DFT results

r²SCAN predicts that Mg incorporated on the Sc sublattice (site 2 of 2) in Sc₂Au₂SnGe [No. 115] (1/8 substitution) has a ΔE_sub of 1.41 eV. GGA-PBEsol gives the (100) surface of Cs2LiVS4 [Fddd] (4.4 Å film) (remark: doubtful: the smearing may have much effect on the result) a calculated Eg of 0.00 eV. LDA predicts that the (100) face of TiW [No. 65] (6.3 Å thick film) has an E_surf of 3.15 J m⁻². MACE-MPA-0 (machine-learned potential) predicts that Co₄HfZrSi₃Ge [No. 38] has a formation energy per atom of -0.70 eV per atom. LDA gives a neutral Ge vacancy in PbGe [No. 216] (Ge-rich limit, 32-atom supercell) a formation energy of 1.01 eV. GGA-PBE gives La incorporated on the Sc sublattice in scandium orthotantalate [No. 30] (1/4 substitution) (remark: doubtful: it includes the strain energy of another functional's geometry) a ΔE_sub of 0.75 eV. GGA-PBE gives pyrite-type platinum dibismuthide an a of 6.832 Å, a volumetric mass density of 12.77 g/cm³, an average nearest-neighbour interatomic distance of 2.823 Å and a smallest interatomic separation of 2.823 Å. In the lab, it shows a = 6.68 Å (pyrite type) and a density of 13.526 g/cm³ (pyrite, 298 K). HSE06@PBE gives SnSe2 [Fd-3m] a calculated Eg of 0.82 eV. As measured, SnSe2 (phase not stated) has a band gap of 1.0 eV (indirect, bulk). PET-OMat-S (machine-learned potential) gives the (110) face of Al₂PAs [No. 31] (3.4 Å thick film) an E_surf of 0.56 J m⁻². GGA-PBEsol gives a (100) film of RbC₂N₃ (about 9 Å thick, with phosphorus in place of the outermost nitrogen) a calculated minimum direct band gap of 2.850 eV. EAM (force field) predicts that the (111) face of nickel (12.2 Å thick film) has an E_surf of 1.79 J m⁻². When Ni (Fm-3m) is measured, the mean surface energy is 1.9 J/m². r²SCAN predicts that the (11-20) face of HfNbCN [No. 160] (9.6 Å thick film) has a calculated Eg of 0.00 eV. r²SCAN gives the (001) face of galena (lead monosulfide) (14.6 Å thick film) an EA of 3.31 eV. Experimentally, PbS (Fm-3m) has an electron affinity of 4.6 eV (300 K). GGA-PBEsol gives the (100) face of Pt₂GeSi [No. 31] (3.7 Å thick film) (remark: doubtful: it includes the strain energy of another functional's geometry) an E_surf of 1.30 J m⁻². GGA-PBE predicts that CsSnBr3 [R-3m] has an a of 8.335 Å, a c of 10.20 Å, a volumetric mass density of 3.987 g/cm³, an average nearest-neighbour interatomic distance of 3.190 Å and an average bond length from Cs to its 12 closest atoms of 4.167 Å. AM05 predicts that vanadium incorporated on the Cr sublattice in chromium disilicide [No. 139] (1/9 substitution) (remark: doubtful: it includes the strain energy of another functional's geometry) has a ΔE_sub of -0.05 eV.